First-principles data

With transition-state theory on optB88-vdW//r²SCAN+rVV10, we obtain for the reaction Mo(CO)6 → Mo(CO)5* + CO* at a full inhibitor layer of (dimethylamino)trimethylsilane (bound by SiMe3(NMe2) → SiC5H14N* + ½ H2; 2.0 per nm²), less one molecule per cell, on bare Mo(110) (1.54 nm² cell, gas at 10 Pa) (remark: not checked against measurements; from a constrained structure, not a true saddle; with estimated vibrations) a log10 of the reverse rate constant in s⁻¹ (250 °C) of 10.6 and a log10 of the forward rate per site in s⁻¹, ignoring the reverse reaction (250 °C) of 4.2.
With transition-state theory on optB88-vdW//r²SCAN+rVV10, we obtain for the reaction RuO4 → RuO4* (between the inhibitors) at a full inhibitor layer of benzenethiol (bound by PhSH → C6H5S* + ½ H2; 5.4 per nm²), less one molecule per cell, on clean (111) facet of Cu (in-plane cell area 1.48 nm², pressure of the gas 10 Pa) (remark: not checked against measurements; from a constrained structure, not a true saddle; the inhibitors move aside, over an unknown barrier; the top may be a constrained point on the way into the layer; with estimated vibrations) a log10 of the reverse rate constant in s⁻¹ (250 °C) of -6.0 and a log10 of the reaction probability per collision (250 °C) of -5.2.
Calculations on the reaction O-H* + GaCl3 → O-GaCl2* + HCl on amorphous SiO2 with 4.1 OH/nm² (in-plane cell area 1.45 nm², pressure of the gas 10 Pa) with transition-state theory on HSE06-D3(BJ)//r²SCAN+rVV10 (remark: r2SCAN+rVV10 missed its lab check on sticking probabilities; one patch of a glass that a learned potential made; the reference surface relaxed to a lower form; the slab has a lower form) yield a log10 of the reverse rate constant in s⁻¹ (250 °C) of 12.2 and a log10 of the reaction probability per collision (250 °C) of -0.5.
With transition-state theory on rev-vdW-DF2//r²SCAN+rVV10, we obtain for the reaction [C11H19O2]* + RuO4 → [C11H19O2]O2RuO2* at a full inhibitor layer of 2,2,6,6-tetramethyl-3,5-heptanedione (enol) (bound by Hthd + NH2* → C11H19O2* + NH3; 1.7 per nm²) on non-crystalline Si3N4 with 4.3 surface NH2 and 4.3 surface NH per square nanometer (in-plane cell area 1.16 nm², pressure of the gas 10 Pa) (remark: not checked against measurements; its edge-sharing tetrahedra may be unusually reactive; one patch of a glass that a learned potential made; the slab has a lower form; with estimated vibrations) a log10 of the reverse rate constant in s⁻¹ (250 °C) of 3.1.
Calculations on the reaction Mo(cht)(CO)3 → Mo(cht)(CO)2* + CO* (Mo(cht)(CO)3 = tricarbonyl(cycloheptatriene)molybdenum) on bare C54-phase TiSi2(001) (in-plane cell area 1.57 nm², pressure of the gas 10 Pa) with transition-state theory on r²SCAN+rVV10 (remark: this method missed its lab check on sticking probabilities; a lower, reacted state exists; a structure isn't fully relaxed; other bonds change too; the slab has a lower form) yield a log10 of the reverse rate constant in s⁻¹ (250 °C) of 9.1.
Calculations on the reaction O-H* + Hf(NMe2)4 → O-Hf(NMe2)3* + HNMe2 (Hf(NMe2)4 = tetrakis(dimethylamido)hafnium) at a full inhibitor layer of bis(dimethylamino)dimethylsilane (bound by SiMe2(NMe2)2 + H* → SiC4H12N* + C2H7N; 1.8 per nm²), less one molecule per cell, on amorphous Al2O3 with 7.2 OH/nm² (in-plane cell area 1.11 nm², pressure of the gas 10 Pa) with transition-state theory on ωB97M-V//r²SCAN+rVV10 (remark: not checked against measurements; one patch of a glass that a learned potential made; other bonds change too; the slab has a lower form; with estimated vibrations) yield a log10 of the reverse rate constant in s⁻¹ (250 °C) of -4.9, a Arrhenius activation energy of desorption of the gaseous product (250 °C) of 1.63 eV and a log10 of the rate constant of desorption of the gaseous product in s⁻¹ (250 °C) of 1.1.
Calculations on the reaction HfCp(NMe2)3 → C11H22HfN3* + H* (by C-H scission; HfCp(NMe2)3 = (cyclopentadienyl)tris(dimethylamido)hafnium) at a full inhibitor layer of pivalic acid (bound by tBuCOOH → C5H9O2* + ½ H2; 3.8 per nm²) on clean (0001) facet of Ru (in-plane cell area 1.57 nm², pressure of the gas 10 Pa) with transition-state theory on rev-vdW-DF2//r²SCAN+rVV10 (remark: not checked against measurements; a product has no bond to the surface, and might desorb; with estimated vibrations) yield a log10 of the reverse rate constant in s⁻¹ (250 °C) of -0.7.
With transition-state theory on r²SCAN+rVV10, we obtain for the reaction O-H* + RuO4 → O* and (RuO4·H)* on TiN(111) ending in a complete oxygen layer at the would-be nitrogen sites, with every third O atom bonded to H (in-plane cell area 0.93 nm², pressure of the gas 10 Pa) (remark: this method missed its lab check on sticking probabilities) a log10 of the reverse rate constant in s⁻¹ (250 °C) of 4.0 and a log10 of the reaction probability per collision (250 °C) of 0.0.